## amorphous phase of In-Ga-Zn-O with 3:1:2 cation stoichiometry, O atom (bonded to 3 In and 1 Zn; 3.71 Å from the defect) at an O vacancy (charge +2; the missing O was bonded to 3 In and 1 Zn; nearest metals Zn at 1.9 Å, In at 1.9 Å, In at 2.6 Å, In at 2.9 Å and In at 3.0 Å)
LAK on r2SCAN geometries results
remark: such values missed their lab check; a learned potential made the glass
¹⁷O quadrupole coupling C_Q (eQV_zz/h): -2.15 MHz

## amorphous phase of In-Ga-Zn-O with 1:3:6 cation stoichiometry, O atom (bonded to 4 Zn; 3.16 Å from the defect) at an O vacancy (charge 0; the missing O was bonded to 1 Ga and 3 Zn; nearest metals Ga at 1.6 Å, Zn at 1.6 Å, Zn at 1.9 Å, Zn at 2.5 Å and Zn at 3.3 Å)
HSE06 on r2SCAN geometries results
remark: such values missed their lab check; a learned potential made the glass
¹⁷O quadrupole coupling C_Q (eQV_zz/h): 2.26 MHz

## amorphous In-Zn-O with In:Zn = 1:3, O atom (bonded to 4 Zn at 1.90 to 2.05 Å), defect-free, quenched sample 4
HSE06 on r2SCAN geometries results
remark: such values missed their lab check; a learned potential made the glass
¹⁷O quadrupole coupling C_Q (eQV_zz/h): 1.72 MHz

## low-density amorphous InGaZnO4 (5.24 g/cm³), O atom (bonded to 2 In, 1 Ga and 1 Zn; 3.58 Å from the defect) at an O vacancy holding two H (charge 0; as two H on metals; the missing O was bonded to 2 Ga and 2 Zn; nearest metals Ga at 1.8 Å, Zn at 2.1 Å, Ga at 2.7 Å, Zn at 2.7 Å and Zn at 3.6 Å)
r2SCAN results
remark: such values missed their lab check; a learned potential made the glass; includes a lasting rearrangement of the glass
¹⁷O quadrupole coupling C_Q (eQV_zz/h): 2.83 MHz
asymmetry parameter η of the electric field gradient tensor: 0.75

## amorphous phase of In-Ga-Zn-O with 4:1:1 cation stoichiometry, O atom (bonded to 2 In and 2 Zn; 2.93 Å from the defect) at an O vacancy holding one H (charge +1; as H on metal; the missing O was bonded to 3 In and 1 Zn; nearest metals In at 2.0 Å, In at 2.2 Å, Zn at 2.3 Å, In at 2.4 Å and Zn at 3.2 Å)
HSE06 on r2SCAN geometries results
remark: such values missed their lab check; a learned potential made the glass; the sign means little, as η is near 1
¹⁷O quadrupole coupling C_Q (eQV_zz/h): 2.59 MHz

## amorphous In-Ga-O with In:Ga = 1:1, O atom (bonded to 3 In and 1 Ga at 1.85 to 2.42 Å), defect-free, quenched sample 3
r2SCAN results
remark: such values missed their lab check; a learned potential made the glass
¹⁷O quadrupole coupling C_Q (eQV_zz/h): 2.88 MHz
asymmetry parameter η of the electric field gradient tensor: 0.64

## amorphous phase of In-Ga-Zn-O with 2:1:1 cation stoichiometry, O atom (neighbours Ga at 1.86 Å (which has 4 O), Ga at 1.90 Å (4 O), In at 2.26 Å (6 O); 2.5 Å from the defect) at interstitial H (charge -1; as H on metal; nearest metals Ga at 1.7 Å, Ga at 1.7 Å, Ga at 2.8 Å, Ga at 3.1 Å and Zn at 3.3 Å)
HSE06 on r2SCAN geometries results
remark: such values missed their lab check; a learned potential made the glass; usually not the lowest form at this charge
¹⁷O quadrupole coupling C_Q (eQV_zz/h): 4.82 MHz
asymmetry parameter η of the electric field gradient tensor: 0.29

## amorphous phase of In-Ga-Zn-O with 10:1:1 cation stoichiometry, O atom (bonded to 4 In; to 3 In without the defect; 3.56 Å from the defect) at interstitial H (charge -1; as H on metal; nearest metals In at 1.8 Å, In at 1.8 Å, In at 3.2 Å, In at 3.3 Å and In at 3.5 Å)
HSE06 on r2SCAN geometries results
remark: such values missed their lab check; a learned potential made the glass; usually not the lowest form at this charge; includes a lasting rearrangement of the glass
¹⁷O quadrupole coupling C_Q (eQV_zz/h): -3.94 MHz